Computed values

According to r²SCAN on r²SCAN+rVV10 geometries, a surface N atom (bonded to 2 H and Si, and to Ga of the adsorbate; 0.9 Å below the adsorbate-free surface's top heavy atom) beside intact adsorbed GaMe3 on amorphous Si3N4 (NH2: 4.3 nm⁻², NH: 4.3 nm⁻²) (surface coverage 0.86 nm⁻²) (remark: one small patch, and a learned potential made the glass; the surface is metastable, as it has a lower form) has a N Bader charge (ground state) of -1.57 e and a N Bader charge (core-hole state, incl. hole charge) of -1.45 e.

At the r²SCAN on r²SCAN+rVV10 geometries level, a surface N atom (bonded to 3 H and Al; donating 2 H bonds to N, donating an H bond to O; 0.1 Å below the adsorbate-free surface's top heavy atom) beside reacted acetic acid (split into C2H3O2 (with no bond to the surface) and H (on N)) on AlN(0001) with its top Al layer fully capped by NH2 and NH3 in a 3:1 ratio (surface coverage 1.00 nm⁻²) (remark: the slab has an unscreened polarization field; other products may be lower) shows a N Bader charge (ground state) of -1.54 e and a N Bader charge (core-hole state, incl. hole charge) of -1.43 e.

At the r2SCAN level, B on Ga's site next to interstitial N in wurtzite GaN [P63mc] (charge -1, atom: N with 1 B at 1.44 Å, 1 N at 1.47 Å and 1 Ga at 2.00 Å, part of the defect) shows a net Bader charge on N in the ground state of -1.35 e and a N Bader charge variation ΔQ with respect to the perfect lattice of 0.26 e.

According to r²SCAN on r²SCAN+rVV10 geometries, an N atom (in C6H18N3Si; bonded to 2 C and Si; N-C 1.44 to 1.45 Å, N-Si 1.74 Å) of reacted SiH(NMe2)3 (split into C6H18N3Si (on Ru) and H (on Ru)) on pristine RuAl(110) (surface coverage 1.00 nm⁻²) (remark: other products may be lower) has a N Bader charge (ground state) of -1.53 e, a N Bader charge (core-hole state, incl. hole charge) of -1.31 e and an adsorbate's uptake of Bader electrons in response to core ionisation (overstates the charge transfer) of 0.66.

At the r²SCAN on r²SCAN+rVV10 geometries level, an N atom (in C8H19MoN2O; bonded to C and Mo) of the adsorbed product of the step O-Mo(NtBu)2(NMe2)* + H2O → O-Mo(NtBu)2(OH)* + HNMe2 (earlier: Mo(NtBu)2(NMe2)2 binds at O-H and loses NMe2 as HNMe2) on α-cristobalite SiO2(101) with 4.9 Q³ silanols/nm² (surface coverage 0.61 nm⁻²) (remark: the product may have lower forms) shows a N Bader charge (ground state) of -1.11 e, a N Bader charge (core-hole state, incl. hole charge) of -1.03 e and an adsorbate's uptake of Bader electrons in response to core ionisation (overstates the charge transfer) of 0.18.

According to r²SCAN on r²SCAN+rVV10 geometries, an N atom (bonded to 2 C and Zr, and to Ti of the surface; N-C 1.46 to 1.47 Å, N-Zr 2.33 Å, N-surface Ti 2.26 Å; one of 2 alike) of intact adsorbed ZrCp(NMe2)3 on pristine TiN(100) (surface coverage 0.86 nm⁻²) has a N Bader charge (ground state) of -1.29 e.

At the r²SCAN on r²SCAN+rVV10 geometries level, an N atom (in C2H7NOZr; bonded to 2 C and Zr, and to Zr of the surface) of the adsorbed product of the step (O)2Zr(NMe2)2* + H2O → (O)2Zr(NMe2)(OH)* + HNMe2 (earlier: Zr(NMe2)4 binds at O-H and loses NMe2 as HNMe2, then the grafted group loses NMe2 as HNMe2 to another O-H) on (-111)-oriented monoclinic ZrO2 after surface hydroxylation (4.5 × 10¹⁴ OH/cm² in bridging sites) (surface coverage 0.75 nm⁻²) (remark: the product may have lower forms) shows a N Bader charge (ground state) of -1.28 e, a N Bader charge (core-hole state, incl. hole charge) of -1.21 e and an adsorbate's uptake of Bader electrons in response to core ionisation (overstates the charge transfer) of 0.28.

At the r²SCAN on r²SCAN+rVV10 geometries level, an N atom (in C2H6N; bonded to 2 C, and to Si of the surface) of reacted Ta(NMe2)5 (split into C6H18N3Ta (on Si) and 2 × C2H6N (on Si)) on adsorbate-free Si(100) with buckled Si-Si dimers in a p(2×2) arrangement (surface coverage 0.85 nm⁻²) (remark: other products may be lower) shows a N Bader charge (ground state) of -1.55 e, a N Bader charge (core-hole state, incl. hole charge) of -1.35 e and an adsorbate's uptake of Bader electrons in response to core ionisation (overstates the charge transfer) of 0.17.

According to r²SCAN on r²SCAN+rVV10 geometries, an N atom (bonded to C and N, and to Mo of the surface) of intact adsorbed 1,2,4-triazole on uncovered (110) face of molybdenum (surface coverage 0.89 nm⁻²) has a N Bader charge (ground state) of -0.82 e, a N Bader charge (core-hole state, incl. hole charge) of -0.85 e and an adsorbate's uptake of Bader electrons in response to core ionisation (overstates the charge transfer) of 0.79.

At the r²SCAN on r²SCAN+rVV10 geometries level, an N atom (in C6H18N3Sn; bonded to 2 C and Sn; one of 2 alike) of the adsorbed product of the step O-H* + Sn(NMe2)4 → O-Sn(NMe2)3* + HNMe2 on (001)-oriented monoclinic HfO2 after surface hydroxylation (7.6 × 10¹⁴ OH/cm² in bridging sites) (surface coverage 0.95 nm⁻²) (remark: the product may have lower forms) shows a N Bader charge (ground state) of -1.30 e, a N Bader charge (core-hole state, incl. hole charge) of -1.19 e, an adsorbate's uptake of Bader electrons in response to core ionisation (overstates the charge transfer) of 0.16 and a range of initial-state N 1s core-level shifts among like atoms (max − min) of 0.29 eV.

According to r²SCAN on r²SCAN+rVV10 geometries, an N atom (bonded to N; one of 2 alike) of gaseous nitrogen (N2) (isolated molecule) has a N Bader charge (ground state) of 0.00 e and a N Bader charge (core-hole state, incl. hole charge) of -0.38 e.

According to r²SCAN on r²SCAN+rVV10 geometries, an N atom (bonded to 2 N, and to Ru of the surface) of intact adsorbed benzotriazole on bare Ru(0001) (coverage 0.99 per nm²) has a N Bader charge (ground state) of -0.23 e, a N Bader charge (core-hole state, incl. hole charge) of -0.44 e and an adsorbate's uptake of Bader electrons in response to core ionisation (overstates the charge transfer) of 0.90.